DFT results

[PBEsol ΔSCF on r2SCAN+rVV10 geometries] aminated m-HfO2(001) with 3.8 bridging NH2/nm² and 3.8 bridging OH/nm², Cl atom (bonded to Hf of the surface; accepting an H bond from N, accepting an H bond from O) of reacted HCl (split into Cl (on Hf) and H (on O)), θ = 0.95 nm⁻² (remark: its lab check passed, but had no case like this; the surface is metastable, as it has a lower form; other products may be lower): Cl 2p3/2 BE (vs. E_vac of the adsorbate-free surface, one-point calibration to experiment) = 202.35 eV